crystal, space group, method, result
La3CoGa3Ge2, No. 189, r2SCAN, plasma frequency 2.50 eV; rms Fermi velocity 3.75 ×10⁵ m/s; resistivity times mean free path 31.1 ×10⁻¹⁶ Ω m²; lowest plasma frequency 2.24 eV; highest plasma frequency 2.94 eV; resistivity times mean free path along best axis 21.0 ×10⁻¹⁶ Ω m²
Ru4PtGa5, No. 123, r2SCAN, plasma frequency 5.66 eV; rms Fermi velocity 5.06 ×10⁵ m/s; resistivity times mean free path 9.61 ×10⁻¹⁶ Ω m²; lowest plasma frequency 4.31 eV; highest plasma frequency 6.22 eV; resistivity times mean free path along best axis 7.72 ×10⁻¹⁶ Ω m²
PdIn2, No. 140, r2SCAN, plasma frequency 6.58 eV; rms Fermi velocity 9.35 ×10⁵ m/s; resistivity times mean free path 11.5 ×10⁻¹⁶ Ω m²; lowest plasma frequency 5.77 eV; highest plasma frequency 6.95 eV; resistivity times mean free path along best axis 10.8 ×10⁻¹⁶ Ω m²
Mn3Ir4Ga, No. 47, r2SCAN, plasma frequency 3.25 eV; rms Fermi velocity 3.34 ×10⁵ m/s; resistivity times mean free path 19.3 ×10⁻¹⁶ Ω m²; lowest plasma frequency 0.40 eV; highest plasma frequency 4.36 eV; resistivity times mean free path along best axis 10.7 ×10⁻¹⁶ Ω m²
Sc4Ir3Pt, No. 123, r2SCAN, plasma frequency 5.09 eV; rms Fermi velocity 7.28 ×10⁵ m/s; resistivity times mean free path 15.0 ×10⁻¹⁶ Ω m²; lowest plasma frequency 3.42 eV; highest plasma frequency 7.37 eV; resistivity times mean free path along best axis 7.73 ×10⁻¹⁶ Ω m²
IrZnIn, No. 47, r2SCAN, plasma frequency 6.76 eV; rms Fermi velocity 11.1 ×10⁵ m/s; resistivity times mean free path 12.1 ×10⁻¹⁶ Ω m²; lowest plasma frequency 5.61 eV; highest plasma frequency 7.44 eV; resistivity times mean free path along best axis 10.7 ×10⁻¹⁶ Ω m²
Au2GeTe3, No. 36, r2SCAN+rVV10, plasma frequency 0.32 eV; rms Fermi velocity 2.14 ×10⁵ m/s; lowest plasma frequency 0.25 eV; highest plasma frequency 0.42 eV; resistivity times mean free path along best axis 692 ×10⁻¹⁶ Ω m²
SrPdRuO6, P312, r2SCAN, plasma frequency 0.79 eV; rms Fermi velocity 1.04 ×10⁵ m/s; resistivity times mean free path 87.5 ×10⁻¹⁶ Ω m²; lowest plasma frequency 0.56 eV; highest plasma frequency 0.88 eV; resistivity times mean free path along best axis 71.8 ×10⁻¹⁶ Ω m²
TlRhPaS3, Cmcm, r2SCAN, plasma frequency 1.67 eV; rms Fermi velocity 3.98 ×10⁵ m/s; resistivity times mean free path 71.1 ×10⁻¹⁶ Ω m²; lowest plasma frequency 0.21 eV; highest plasma frequency 2.85 eV; resistivity times mean free path along best axis 24.4 ×10⁻¹⁶ Ω m²
RhGe13Si17P, No. 6, r2SCAN, plasma frequency 1.51 eV; rms Fermi velocity 6.37 ×10⁵ m/s; resistivity times mean free path 147 ×10⁻¹⁶ Ω m²; lowest plasma frequency 0.02 eV; highest plasma frequency 2.30 eV; resistivity times mean free path along best axis 66.6 ×10⁻¹⁶ Ω m²
Cs2Ce4Cu4S9, No. 12, r2SCAN, plasma frequency 0.41 eV; rms Fermi velocity 0.88 ×10⁵ m/s; resistivity times mean free path 495 ×10⁻¹⁶ Ω m²; lowest plasma frequency 0.01 eV; highest plasma frequency 0.59 eV; resistivity times mean free path along best axis 230 ×10⁻¹⁶ Ω m²
Nb5ZnB2, No. 140, r2SCAN, plasma frequency 3.10 eV; rms Fermi velocity 3.07 ×10⁵ m/s; resistivity times mean free path 16.7 ×10⁻¹⁶ Ω m²; lowest plasma frequency 3.06 eV; highest plasma frequency 3.12 eV; resistivity times mean free path along best axis 16.2 ×10⁻¹⁶ Ω m²